Calculated properties

Bi2 S5 Sb6 Se1 Te6 (Pm, No. 6) was studied in PBE+D3(BJ), where its mh* (harmonic average over directions) equals 0.262 m_e and its mixing energy relative to BiSb3Se3Te3 and BiSb3S3Te3 in the R3m structure equals -0.440 meV atom⁻¹.
Within DFT-LDA, a two-dimensional crystal of I2 Pb1 (Cmce, No. 64) (2L) (remark: doubtful) is found to have a mh* (harmonic average over directions) of 1.121 m_e.
Mg1 O12 Si2 Sn2 Zn3 (R3, No. 146) was studied in RPBE (remark: doubtful), where its mh* (harmonic average over directions) equals 4.707 m_e.
Within rev-vdW-DF2, Si3H (P-3m1) is found to have a mh* (harmonic average over directions) of 0.307 m_e.
B1 Rb1 S3 (P2_1/c, No. 14) was studied in DFT-LDA, where its mh* (harmonic average over directions) equals 1.198 m_e.
ordered SrCl1.5I0.5 (P-6m2, No. 187) was studied in DFT-LDA, where its mh* (harmonic average over directions) equals 1.823 m_e and its highest Γ-point phonon frequency of the simulation cell equals 277.2 cm⁻¹.
Hf1 Pt2 S6 (P-31m, No. 162) was studied in r²SCAN+D3(BJ), where its mh* (harmonic average over directions) equals 0.705 m_e.
Hf1 S4 Sn1 (Imma, No. 74) was studied in GLLB-SC, where its mh* (harmonic average over directions) equals 0.464 m_e.